Within RPA+ on r²SCAN's orbitals, migration of the zinc interstitial in zinc-blende aluminium arsenide (neutral charge state) is found to have a three-dimensional diffusion barrier of 1.04 eV.
A (10-1)-oriented surface of disilver dichromate (Ag2Cr2O7) (space group P-1, no. 2) (outermost layer O (out of CrO), subsurface O, O, Cr (out of CrO) and CrO) was studied in r2SCAN meta-GGA, where its E_surf equals 0.25 J m-2.
Within HSE06 hybrid DFT, an O_i center in diamond-cubic germanium (space group Fd-3m, no. 227) is found to have a total magnetisation (charge state 0) of 0 Bohr magnetons.
Within r2SCAN meta-GGA, a random substitutional alloy of NbxCr1−xB2 (x = 0.5) (space group P6/mmm, no. 191) is found to have an average Nb–B nearest-neighbor distance of 2.41 angstrom and an average Cr–B nearest-neighbor distance of 2.38 angstrom.
Within r²SCAN+rVV10, a (100)-oriented surface of Cd7Te8Zn (space group F-43m, no. 216) (outermost layer half a plane of Cd, subsurface 4 Te) is found to have an E_surf of 0.46 J m-2.
Within HSE06 hybrid DFT, the Si_Sb-Si_Sb associate in gallium(III) antimonide-I is found to have a total magnetisation (charge state -2) of 0 Bohr magnetons.
Within r2SCAN meta-GGA, a (010)-oriented surface of In4NiSr (space group Cmcm, no. 63) (outermost layer 2 In, subsurface In and, on the other side, outermost layer In, subsurface Sr) is found to have a γ_avg of 0.80 J m-2 and a mean surface stress (f_xx + f_yy)/2 (tension positive) of 0.3 N/m.
A (10-17)-oriented surface of Al4C6Zr3 (space group R-3m, no. 166) (outermost layer Al, subsurface C and C) was studied in r2SCAN meta-GGA, where its isotropic surface stress f (tensile positive) equals 1.1 N/m.